First-principles data

wurtzite beryllium monoxide [P6₃mc], Kᵢ defect
functional: DD-RSH-CAM
remark: a lower state may be missing; the carriers may be the host's own; the host's gap may be too wide; the guest may have taken a host atom's site; this method missed its lab check
(0/+1) donor level above the valence band: 8.36 eV
(0/+1) donor level below the conduction band: 3.30 eV

HfZrO4 [Pc], Ge on Hf's site, net spin 1 μB at charge +1 and 0 μB at charge 0
functional: HISS
remark: the host itself traps this carrier about as well; this method missed its lab check
(0/+1) donor level above the valence band: 1.19 eV
(0/+1) donor level below the conduction band: 5.31 eV

m-zirconium(IV) oxide, Au_Zr defect, net spin 1 μB at charge -4 and 0 μB at charge -5
functional: HISS
remark: it has rearranged away from the named sites; one charge is never the lowest (negative U); an unsure charge correction; this method missed its lab check
(-5/-4) transition level above the valence band: 4.76 eV
(-5/-4) transition level below the conduction band: 1.38 eV

rhombohedral dibismuth tritelluride [R3̄m], Taᵢ defect
functional: r²SCAN+rVV10 with HSE06 band edges
remark: a lower state may be missing; spin-orbit coupling matters here, and is left out; less sure for a partly filled d or f shell; a charge may not be stable; this method missed its lab check
(+3/+4) transition level above the valence band: 0.28 eV
(+3/+4) transition level below the conduction band: 0.56 eV
(+2/+3) triple donor level above the valence band: 0.61 eV
(+2/+3) triple donor level below the conduction band: 0.24 eV
(+1/+2) double donor level above the valence band: 0.81 eV
(+1/+2) double donor level below the conduction band: 0.03 eV

Si₂CN₄ (silicon carbodiimide nitride) [Aea2], Mnᵢ defect
functional: HSE06
remark: a lower state may be missing; less sure for a partly filled d or f shell; the host's gap may be too narrow; this method missed its lab check
(-2/-1) double acceptor level above the valence band: 4.45 eV
(-2/-1) double acceptor level below the conduction band: 1.34 eV

α-quartz silicon(IV) oxide [P3₂21], Bᵢ defect, net spin 0 μB at charge -1 and 1 μB at charge -2, in a metastable form at charge -2
functional: r2SCAN
remark: this method missed its lab check
(-2/-1) double acceptor level above the valence band: 6.57 eV
(-2/-1) double acceptor level below the conduction band: 0.04 eV

Mg₃CdTe₄ [P4̄3m], Sn_Cd defect, an ordered alloy
functional: G0W0@r²SCAN + r²SCAN+rVV10 relaxation energies
remark: spin-orbit coupling matters here, and is left out; the host's gap may be too narrow; not converged with the cell's size; not checked against measurements
(+1/+2) double donor level above the valence band: 1.06 eV
(0/+1) donor level above the valence band: 1.48 eV

wurtzite zinc monoxide, Te_O defect, net spin 1 μB at charge +1 and 0 μB at charge 0
functional: HSE06
(0/+1) donor level above the valence band: 0.87 eV
(0/+1) donor level below the conduction band: 1.67 eV

InGaZnO₄ (indium gallium zinc oxide) [P2/m], (Sn_Ga + Zn_Ga) complex, with its cations ordered, net spin 1 μB at charge +1 and 0 μB at charge 0
functional: HSE06
(0/+1) donor level above the valence band: 0.20 eV
(0/+1) donor level below the conduction band: 2.82 eV

α-aluminum(III) oxide [R3̄c], (C_Al + Cl_O) complex, in its lowest form at each charge
functional: r2SCAN
remark: not checked against measurements
(0/+1) donor level above the valence band: 3.84 eV
pressure dependence of the (+1/0) level above E_V, d(E_T − E_V)/dP: 8 meV/GPa
pressure coefficient of E_C − ε(+1/0): 42 meV/GPa

2H-moly disulfide, Ti_Mo defect, net spin 0 μB at charge 0 and 1 μB at charge -1
functional: r2SCAN
remark: this method missed its lab check
(-1/0) acceptor level above the valence band: 0.08 eV
(-1/0) acceptor level below the conduction band: 0.91 eV

cubic yttrium sesquioxide [Ia3̄], (Al_Y + Si_Y) complex, in its lowest form at each charge
functional: r2SCAN
remark: its two charges lie on unlike sites or axes; not checked against measurements
(-1/+1) transition level above the valence band: 4.06 eV
pressure dependence of the (+1/-1) level above E_V, d(E_T − E_V)/dP: 54 meV/GPa
pressure coefficient of E_C − ε(+1/-1): -27 meV/GPa

rhombohedral lanthanum aluminium oxide, Rh_La defect
functional: DD-RSH-CAM
remark: less sure for a partly filled d or f shell; r2SCAN misplaces the host's 4f levels; the host's gap may be too wide
(-2/-1) double acceptor level above the valence band: 3.70 eV
(-2/-1) double acceptor level below the conduction band: 2.72 eV

wurtzite GaN [P63mc], interstitial Ta, net spin 1 μB at charge +2 and 0 μB at charge +1, in a metastable form at charge +2
functional: HSE06
remark: the same atoms are lower as another defect
(+1/+2) double donor level above the valence band: 1.94 eV
(+1/+2) double donor level below the conduction band: 1.27 eV

InAl₇N₈ [Cm], Li_Al defect, an ordered alloy, on the 2a site with 4 N neighbours at a mean 1.91 Å
functional: r²SCAN with HSE06 band edges + a polaron self-interaction correction
remark: a lower state may be missing; the host's gap may be too narrow
(-2/-1) double acceptor level above the valence band: 1.95 eV
(-2/-1) double acceptor level below the conduction band: 2.58 eV

MgZnO₂ [Pmc2₁], W_Zn defect, an ordered alloy
functional: DD-RSH-CAM
remark: spin-orbit coupling matters here, and is left out; less sure for a partly filled d or f shell; the host's gap may be too wide
(+3/+4) transition level above the valence band: 2.21 eV
(+3/+4) transition level below the conduction band: 3.53 eV
(+2/+3) triple donor level above the valence band: 3.08 eV
(+2/+3) triple donor level below the conduction band: 2.66 eV
(+1/+2) double donor level above the valence band: 5.16 eV
(+1/+2) double donor level below the conduction band: 0.58 eV